Calculated properties

At the HSE06 ΔSCF on r2SCAN+rVV10 geometries level, an N atom (bonded to 3 H, and to Hf of the surface; donating an H bond to F) of intact adsorbed NH3 on F-terminated amorphous HfO2 (6.7 F nm⁻²) (coverage 0.84 per nm²) (remark: not checked against measurements; one small patch, and a learned potential made the glass; the surface is metastable, as it has a lower form; a bond of the surface opens) shows a core-level N 1s binding-energy shift (relative to N bonded to 3 H in gaseous NH3) of 0.94 eV.
At the HSE06 level, a substitutional platinum atom next to a substitutional tin atom in elemental silicon-I (in its lowest form at each charge) (remark: the spin is unsure) shows a lowest principal value of the elastic dipole (positive if it expands the crystal) (charge 0) of -1.1 eV, a middle principal value of the elastic dipole (positive if it expands the crystal) (charge 0) of 0.9 eV and a highest principal value of the elastic dipole (positive if it expands the crystal) (charge 0) of 16.7 eV.
According to LDA on r2SCAN+rVV10 geometries, a free-standing (101) slab of tetragonal (P42/nmc) ZrO2 with 6 cation layers (indexed on a 3.6 × 3.6 × 5.2 Å cell, with 2 H2O taken up on each face, doped with 2 Y for Zr and 1 O vacancy per 45 Å² cell, dopants in the second cation layer) (remark: the same calculation in r2SCAN+rVV10 missed its lab check; includes a lasting rearrangement of the host) has a segregation energy from the film's middle (negative if favorable) of -0.307 eV per Y.
According to r2SCAN+rVV10, a single Zn adatom on uncoated ZrN(100) (remark: this method missed its lab check on barriers; the program warned about an electronic state) has a hopping diffusion barrier in the easiest direction of 0.215 eV.
According to LAK ΔSCF on r2SCAN geometries, an O atom (neighbours In at 2.03 Å (which has 5 O), In at 2.07 Å (5 O), In at 2.13 Å (5 O); 3.86 Å from the defect) at an O vacancy with one H 2.3 Å away (charge -1; as H on metal; the missing O was bonded to 1 In and 2 Zn; the metals nearest to the vacant site are Zn at 1.5 Å, Zn at 1.6 Å, In at 1.8 Å, In at 3.0 Å and In at 3.7 Å) in amorphous indium zinc oxide with an atomic In:Zn ratio of 5:1 (remark: not checked against measurements; a learned potential made the glass; it may ionize in a larger cell; metals trap two of the electrons, and in HSE06 such forms are almost never as stable as charge +1; without the cell's charged background, about 0.2 eV higher per unit of positive charge) has a core-level O 1s binding-energy shift (relative to its element's mean in the defect-free film) of -0.05 eV.
According to transition-state theory on r2SCAN+rVV10, the reaction O-Mn(C5H5)* + H2 → O-MnH* + CpH (co-reactant's ligand exchange; following O-H* + MnCp2 → O-Mn(C5H5)* + CpH; the grafted Mn is bonded to one O and one OH of the surface) on hydroxylated α-cristobalite SiO2(101) with 4.9 single silanols per nm² (1.63 nm² cell) (remark: this method missed its lab check on barriers; a lower path may exist; a second program differs on some of this step's energies; the products lie above the transition state; the reference surface isn't in its lowest form; the reference surface relaxed to a lower form) has a log10 of the rate of crossing the barrier in s⁻¹ (from the gas at 1 Torr, per free site, 100 °C) of -10.1, a log10 of the rate of crossing the barrier in s⁻¹ (from the gas at 1 Torr, per free site, 200 °C) of -7.2, a log10 of the rate of crossing the barrier in s⁻¹ (from the gas at 1 Torr, per free site, 300 °C) of -5.3 and a log10 of the rate of crossing the barrier in s⁻¹ (from the gas at 1 Torr, per free site, 400 °C) of -4.0.
According to rev-vdW-DF2, the CH3C(CH2)OH/Pt(111) adsorption system (remark: this method missed its lab check on binding energies) has a harmonic free energy of adsorption at 10 Pa (200 °C) of -0.16 eV, a harmonic free energy of adsorption at 10 Pa (300 °C) of 0.12 eV and a harmonic free energy of adsorption at 10 Pa (400 °C) of 0.39 eV.
According to RPBE, Fe2 cluster on Cu(111) (lowest form found, unreacted with the surface) (remark: the same calculation in r2SCAN+rVV10 missed its lab check) has a binding energy per atom against isolated adatoms (positive if bound) of 0.31 eV, an energy to detach one atom as an isolated adatom of 0.62 eV, an energy per atom relative to the bulk metal of 1.60 eV and a binding energy per atom against free atoms (positive if bound) of 2.67 eV.
According to LAK on r2SCAN geometries, an O atom (bonded to 2 Ga and 2 Zn; to 2 Ga and 1 Zn without the defect; 2.74 Å from the defect) at interstitial H (charge -1; as a hydroxyl; nearest metals Ga at 2.3 Å, Zn at 2.4 Å, Ga at 2.6 Å, Ga at 3.1 Å and Zn at 3.2 Å) in amorphous gallium zinc oxide with an atomic Ga:Zn ratio of 5:1 (remark: such values missed their lab check; a learned potential made the glass; metals trap two of the electrons) has a quadrupole coupling C_Q of ¹⁷O of 4.85 MHz.
According to LDA, wurtzite ZnO with Se on 8.33% of the anion sites (stress-free, Zn48O44Se4 cell, uniform polarization reversal through the layered hexagonal structure) (remark: the same calculation in r2SCAN+rVV10 missed its lab check; real films switch at far lower fields) has an intrinsic coercive field from the path's steepest slope (forward) of 26.1 MV/cm and an intrinsic coercive field from the path's steepest slope (backward) of 26.0 MV/cm.
At the rev-vdW-DF2 level, bilayer MoSSe in AbA/AbA stacking with the S planes facing (bottom layer Se-Mo-S, top layer S-Mo-Se, read upward) (at -2% biaxial strain, sites lettered from the bottom, anions in capitals) (remark: not checked against measurements; sensitive to the choice of valence shells) shows an energy relative to AbA BcB stacking of 72.91 meV per unit cell and an interlayer spacing between the facing atomic planes of 3.618 Å.
At the ωB97M-V/SMD//B3LYP-D4 level, the F⁻-induced scission of the Ge–O bond of GeF3-OSi(OH)3 (a model cluster for Ge silicate) in water (3 further explicit waters, etchant at 1 mol/L, associative path) (remark: this method missed its lab check; the change with temperature is unreliable) shows a Gibbs energy barrier at 80 °C (largest rise from the reactants or any minimum reached first) of 37.9 kJ/mol and a log10 of the Eyring rate per bond in s⁻¹ (80 °C, 1 mol/L of etchant) of 7.3.
At the r2SCAN ΔSCF on r2SCAN+rVV10 geometries level, a C atom (in C3H9Si; bonded to 3 H and Si; one of 3 alike) of reacted SiMe3Cl (split into C3H9Si (on O) and Cl (on Ga)) on hydroxylated β-Ga2O3(010), with 5.8 terminal OH and 5.8 bridging OH per nm² (coverage 0.73 per nm²) (remark: its lab check passed, but had no case like this; other products may be lower) shows a core-level C 1s binding energy (from the vacuum level of the adsorbate-free surface, calibrated to one measured line) of 289.39 eV.
According to r2SCAN+rVV10, a normal Si-O bond close to the Si(001)/Si4O5N2 interface (1.4 Å into the amorphous Si4O5N2 from interface 1, total charge 0, reaction: among the atoms of Si-O + H2, a step that breaks H-H and forms Si-H and O-H) (remark: one path at one site in one model; the products have a lower arrangement; not checked against measurements) has a reaction energy (final less initial state) of 1.62 eV.
At the HSE06 level, Hf on Y's site next to N on O's site in cubic Y2O3 (Ia-3) (charge -1, spin 1/2, on the Y site with 6 O at a mean 2.28 Å, about C1 symmetry, nucleus: N with 1 Hf at 2.03 Å and 3 Y at 2.31 to 2.34 Å, part of the defect, 5.4 Å from the atom with the most spin) (remark: the sign means little, as η is near 1) shows a quadrupole coupling eQVzz/h of ¹⁴N of -0.92 MHz and a field-gradient asymmetry η of 0.98.
At the RPBE//rev-vdW-DF2 level, the dissociation of adsorbed MoCl5 into adsorbed MoCl4 and Cl on CO-precovered Mo(321) (7.2 CO per nm²) (1.11 nm² cell) (remark: the layer rearranges into a higher form than its reference, and a lower one may exist; the clean surface's value is doubtful) shows an energy of the transition state less that on the clean surface, both relative to the gas of 3.10 eV.
At the HSE06 on r2SCAN geometries level, an O atom (of a hydroxyl; neighbours In at 2.23 Å (which has 4 O), In at 2.28 Å (6 O), In at 2.40 Å (6 O); H at 0.978 Å; 0.98 Å from the defect) at an O vacancy holding two H (charge +2; as one H on metal and a hydroxyl; the missing O was bonded to 2 In and 1 Ga; nearest metals Ga at 1.8 Å, In at 2.1 Å, In at 2.5 Å, Ga at 2.9 Å and Zn at 3.1 Å) in amorphous In-Ga-Zn-O (In:Ga:Zn = 2:3:1) (remark: such values missed their lab check; a learned potential made the glass) shows a quadrupole coupling C_Q of ¹⁷O of -4.84 MHz and a field-gradient asymmetry η of 0.48.
According to HSE06, a calcium-for-zirconium substitution in hafnium zirconate (HfZrO4) (P-1) (an ordered alloy) has a lowest stable charge of -2 e.
At the PBEsol on HSE06+D3(BJ) geometries level, a Se vacancy with added 2 F (charge -1; spin moment 1 μB; 1.3 Å into the monolayer WSe2 from the interface; nearest its centre are F at 1.0 Å, F at 1.4 Å and W at 2.8 Å) in a stack of amorphous HfO2 on monolayer WSe2 (remark: atoms' shifts narrowly missed their lab check; one small model of the interface) shows an initial-state W 4f binding-energy shift caused by the defect (one atom 2.8 Å from the defect's centre) of 0.18 eV, an initial-state W 4f binding-energy shift caused by the defect (one atom 2.9 Å from the defect's centre) of -0.47 eV, an initial-state W 4f binding-energy shift caused by the defect (one atom 3.0 Å from the defect's centre) of 0.14 eV, an initial-state Hf 4f binding-energy shift caused by the defect (one atom 3.0 Å from the defect's centre) of -0.65 eV, an initial-state Se 3d binding-energy shift caused by the defect (one atom 3.1 Å from the defect's centre, the lower in value of 2 sorts there) of -0.25 eV and an initial-state Se 3d binding-energy shift caused by the defect (one atom 3.1 Å from the defect's centre, the higher in value of 2 sorts there) of -0.13 eV.
According to RPBE//rev-vdW-DF2, the reaction SiI3N(CH3)2* → SiI2N(CH3)2* + I* on Si/Ti-terminated Ti5Si3(0001) (remark: not checked against measurements; the program warned about an electronic state) has a reaction energy (each species adsorbed separately) of -3.52 eV.
At the binary-encounter-Bethe (BEB) theory on G0W0 levels//ωB97X-D3(BJ) level, gaseous IrI2 (name: iridium diiodide) (remark: not checked against measurements) shows an electron-impact ionization rate coefficient (Maxwellian electrons, kT = 2 eV) of 8.9e-16 m³/s, an electron-impact ionization rate coefficient (Maxwellian electrons, kT = 3 eV) of 6.4e-15 m³/s, an electron-impact ionization rate coefficient (Maxwellian electrons, kT = 5 eV) of 3.6e-14 m³/s and an electron-impact ionization rate coefficient (Maxwellian electrons, kT = 10 eV) of 1.5e-13 m³/s.
At the PBEsol on r2SCAN geometries level, Ga in solid solution in tantalum(IV) carbide (TaC) (Fm-3m) (rich limits set by the pure elements or spontaneous vacancies, ignoring other compounds) (remark: not checked against measurements) shows an equilibrium activation energy of diffusion as an interstitial, from its most stable site (Ta-rich) of 8.56 eV and an equilibrium activation energy of diffusion as an interstitial, from its most stable site (C-rich) of 8.99 eV.
At the r²SCAN level, C_i diffusion in elemental tantalum (Ta) (P42/mnm) (at the highest saddle for diffusion in three dimensions, C next to 5 Ta) shows a shortest C-Ta distance of 2.01 Å, a distance of C from the nearest ideal Ta site of 1.54 Å and a length of C's hop of 1.68 Å.
According to ωB97M-V/SMD//B3LYP-D4 with 12 explicit outer waters and a learned potential's vibrations, the aqueous conversion of [Ni(C6H18N4)(H2O)2]²⁺ (octahedral, triplet, ligand bound by 4 amine N) to [Ni(C6H18N4)]²⁺ (square planar, singlet, ligand bound by 4 amine N) (balanced by liquid water; ligand, in any protonation state: triethylenetetramine) (remark: not checked against measurements; unsure by about 10 kJ/mol) has a standard Gibbs energy change at 25 °C of 63.0 kJ/mol.